DFT results

NbAu8 (space group I4/mmm, no. 139) was studied in PBEsol, where its DOS within ~0.4 eV of EF equals 0.671 states/eV per atom.

The (100) surface of Ra2TeF2 (space group I4/mmm) (4.4 Å film) was studied in HSE12s, where its calculated minimum vertical band gap equals 2.238 eV.

Sb substituting for Si in Fe2GeSi (space group P4/mmm) (1 in 8) was studied in HSE06 (remark: doubtful), where its DOS within ~0.4 eV of EF equals 0.124 states/eV per atom.

a (010)-oriented In5N2AsSb2 surface (space group Cm, no. 8) (t_film = 4.0 Å) was studied in r2SCAN+SOC, where its calculated VBM–CBM gap equals 1.67 eV.

Within HSE06, Ta6RhPt5 (space group Immm, no. 71) (remark: doubtful: it includes the strain energy of another functional's geometry) is found to have an enthalpy of formation of -0.76 eV per atom.

Sb_Ge in orthorhombic MnGeN2 (1 out of 8) was studied in r2SCAN, where its a-axis lattice constant equals 5.468 angstrom, its cell length b equals 6.666 angstrom, its unit-cell edge length c equals 5.325 angstrom, its ⟨d⟩ from the doped site to its 4 NNs equals 2.098 angstrom and its per-atom volume change ΔV/V0 equals 2.487 %.

Neutral V_Mn in Cs2MnF2Cl4 (space group I4/mmm, no. 139) (periodic cell with 36 atoms) was studied in r2SCAN+rVV10 (remark: doubtful: the cell's symmetry or starting geometry may have kept it from a lower structure), where its calculated maximum gap around the Fermi energy equals 0.735 eV and its calculated HOMO-LUMO energy gap ΔEHL equals 0.000 eV.

a (10-11)-oriented SrMg2F6 surface (space group P-31m, no. 162) (t_film = 13.6 Å) was studied in PBEsol, where its EA equals 1.82 eV.

The (110) surface of Ir2Ni (space group Immm) (13.0 Å film) was studied in HISS (remark: doubtful: it includes the strain energy of another functional's geometry), where its specific surface energy equals 2.52 J m-2.

Within SevenNet-0+D3(BJ) (machine-learned potential), Hg3Zn2Te5 (space group R3m, no. 160) is found to have a bulk modulus B0 of 44 GPa.

Rh3Sn (space group Pm-3m, no. 221) was studied in AM05, where its DOS within ~0.4 eV of EF equals 1.127 states/eV per atom.

Ga_Au (next to 10 Au and 2 Sc) in ScAu5 (space group P-62m, no. 189) (1 out of 30) was studied in PET-MAD-S 1.6 (machine-learned potential), where its energy of substitution equals -0.33 eV.